First-principles data

compound, case, theory, result
adsorbate-free monoclinic ZrO2(-111), "recoil ejection of O from the surface, PKA: outermost O, 2 O-Zr bonds to the surface, recoil energy 13.18 eV at polar angle 25° from the outward normal, random unblocked azimuth, 1.33 nm² cell, 0 K, single MD trajectory", r²SCAN molecular dynamics, magnetization integrated over the atomic spheres of the O at 5.11 fs 0.00 Bohr magnetons; magnetization integrated over the atomic spheres of the O at 9.92 fs 0.00 Bohr magnetons; magnetization integrated over the atomic spheres of the O at 16.31 fs 0.72 Bohr magnetons; magnetization integrated over the atomic spheres of the O at 23.44 fs 0.85 Bohr magnetons; magnetization integrated over the atomic spheres of the O at 32.38 fs 0.97 Bohr magnetons; magnetization integrated over the atomic spheres of the O at 44.7 fs 1.11 Bohr magnetons
"fluorinated bixbyite In2O3(111), 3.4 bridge-bonded F per nm²", "recoil ejection of O from the surface, individual trajectory of oxygen recoiling perpendicularly outward from 1.83 Å below the slab's highest atom, initial kinetic energy 8.18 eV, 4 O–In bonds to the surface, 0 K, 1.78 nm² cell", r²SCAN molecular dynamics, magnetization integrated over the atomic spheres of the O at 62.97 fs 1.43 Bohr magnetons; magnetization integrated over the atomic spheres of the O at 79.06 fs 1.50 Bohr magnetons